Computed values

Cu<sub>2</sub>Na<sub>3</sub>KAs<sub>2</sub> (Pm) was studied in HSE, where its calculated least direct gap equals 1.72 eV and its calculated band gap with spin-orbit coupling equals 1.20 eV.
Within HSE, Sr7CaRh2O12 (R32) is found to have a sizes of the largest moments within atomic spheres (Rh) of 0.59 μB.